Simulation summary

With HSE06 on r2SCAN geometries, we obtain for a Ga atom (bonded to 4 O; 3.33 Å from the defect) at interstitial H (charge -1; as H on metal; nearest metals Zn at 1.7 Å, Zn at 1.8 Å, In at 2.2 Å, Zn at 2.5 Å and In at 3.2 Å) in glassy InGaZnO₄ (remark: such values missed their lab check; a learned potential made the glass; usually not the lowest form at this charge) a ⁷¹Ga quadrupole coupling C_Q (eQV_zz/h) of 18.2 MHz.

With HSE06-D3//r2SCAN+rVV10, we obtain for TiI₄ on am-SiO₂ with a surface OH concentration of 4.1×10¹⁴ cm⁻² (not dissociated, surface concentration 0.69E14 cm-2) (remark: the same calculation in r2SCAN+rVV10 missed its lab check; one small patch, and a learned potential made the glass; the surface is metastable, as it has a lower form) an adsorption energy (negative if bound) of -1.10 eV.

Calculations on the gas-phase dissociative ionization e⁻ + Hf(EtCp)(NMe2)2 → Hf(NMe2)2 + EtCp⁺ + 2 e⁻ with r2SCAN-D4//ωB97X-D3(BJ) (remark: not checked against measurements; a ground state's spin is unsure) yield a 0 K thermochemical threshold energy of 12.11 eV.

Calculations on a surface Al atom (bonded to 6 Ni and 3 Al, and to F and S of the adsorbate; 0.1 Å above the adsorbate-free surface's top heavy atom) beside reacted SF4 (split into S (on Al and Ni), 2 × F (on Al and Ni) and 2 × F (on Al)) on bare NiAl(110) (coverage 1.08 per nm²) with PBEsol ΔSCF on r2SCAN+rVV10 geometries (remark: its lab check passed, but had no case like this; other products may be lower) yield an aluminum 2p3/2 core-electron binding energy shift (ΔCEBE) from the same level in the substrate of 0.81 eV.

Calculations on Mg on Si's site in 4H-SiC (P63mc) (on the 2a site with 4 C neighbours at a mean 1.88 Å) with HSE06 yield a maximum stable charge state of 1 e.

With HSE06//r2SCAN+rVV10, we obtain for the reaction O(surface) + 2 HF(g) → 2 F(surface) + H2O(g) on fluorinated α-Al2O3(0001), with 15.3 bridging F per nm², after replacing 2.2 O per nm² by 2 F each (1.37 nm² cell) (remark: not checked against measurements; a rebuilt layer, which a real surface needn't reach) an integral reaction energy at this coverage, averaged from zero coverage of -0.52 eV and a coverage-averaged reaction energy, 1.5 nm⁻² → this coverage of -1.42 eV.

Calculations on the Ir2Si-terminated MnP-type IrSi(101) / 4 atomic planes of hcp Ru(0001) / Ir2Si-terminated MnP-type IrSi(101) junction (in bottom-up order, commensurate supercell of 3:12:3 surface cells, at most 2.8% strain, no twist between close-packed rows, electrodes mutually aligned) with r²SCAN (remark: this method missed its lab check; an idealized interface; a lower structure may exist) yield a W_adh between Ru and the upper IrSi slab of 3.81 J m-2.

With RPBE on rescaled r2SCAN geometries, we obtain for a freestanding 0.64-nm-thick (0001)-oriented thin film of elemental ruthenium (Ru) (P6₃/mmc) (thickness: 3 atomic layers, adsorbate: Cl (ordered, top side only), coverage: 7.9 atoms/nm²) (remark: this method missed its lab check on elements' work functions) a mean work function φ (upper and lower surfaces) of 5.01 eV.

With r²SCAN, we obtain for N on O's site in amorphous In-Ga oxide (In:Ga = 1:1) (mean over sites) (remark: a learned potential made the glass; not checked against measurements, and a related check on crystals missed; a single hole may be bound too weakly) a trap depth Ec − Et (+1/0) of 0.58 eV, a trap depth Ec − Et (0/-1) of 0.59 eV, a trap level Et − Ev (+1/0) of 1.03 eV and a trap level Et − Ev (0/-1) of 1.02 eV.

Calculations on an m-HfO₂ (010) slab in vacuum (P21/c, 2 cation layers) (pristine surface) with r2SCAN+rVV10 (remark: not checked against measurements; it may have no barrier to the lower form; only metastable) yield an abs. IP polar displacement, cations vs. anions, film center of 0.162 Å and an abs. OOP polar displacement, cations vs. anions, film center of 0.000 Å.

Calculations on InAs (F-43m) with Mg replacing 3.7% of the In atoms (6.6×10²⁰ cm⁻³) (regular array of uncharged dopant atoms, r2SCAN+rVV10-optimized cell of the undoped host, spin-orbit effects omitted) with HSE06 on r2SCAN geometries (remark: not checked against measurements) yield a p/NA of 1 and a computed host bandgap before doping of 0.394 eV.

Calculations on substitutional copper in diamond (carbon) (charge -1, spin 1, about C2v symmetry, nucleus: C with 4 C at 1.53 to 1.55 Å, 3.86 Å from the atom with the most spin, mean of 4 alike) with HSE06 yield an isotropic HFCC for ¹³C of 8.27 MHz, an axial component b of the carbon-13 hyperfine tensor (A∥ = a + 2b) of 1.12 MHz, an atomic spin population (Voronoi partitioning) of 0.016 electrons, a l = 0 projected spin population in the atom's PAW sphere of 0.002 electrons and a site-projected net spin of p character (PAW sphere) of 0.009 electrons.

With r2SCAN+rVV10, we obtain for TiI₄ on unpassivated NiSi(010) in Pnma notation (short axis = b) (not dissociated, surface concentration 0.89E14 cm-2) (remark: not checked against measurements; partly dissociated, with a bond stretched by over 18%; the thin slab distorts; the surface is metastable, as it has a lower form; at best metastable, as a reacted form is lower in r2SCAN+rVV10) an adsorption energy (negative if bound) of -2.93 eV.

Calculations on the dissociation of gaseous C₂N₂⁺ into NCC and N⁺ (parent molecule: cyanogen) with ωB97M-V//ωB97X-D3(BJ) (remark: not checked against measurements) yield a dissociation energy (T = 0 K) of 10.04 eV.

With HSE06, we obtain for In on B's site in free-standing monolayer h-BN (remark: the electrons may not be bound; such values missed their lab check) a trap level Et − Ev (-1/-2) of 6.24 eV and a charge-state transition energy E(-1/-2) on the absolute vacuum scale of -0.33 eV.

With r2SCAN+rVV10, we obtain for one CH4 molecule in amorphous C₉₆H₅₄ (a-C:H, [H] = 36 at.%) (remark: not checked against measurements; the glass is a bond-switching model) a ΔE_sol (free gas → lowest-energy site, negative if exothermic, median over 5 cells) of -0.31 eV and a median solution energy over 5 cells with zero-point correction (most favourable site in each, relative to the free gas, negative if bound) of -0.26 eV.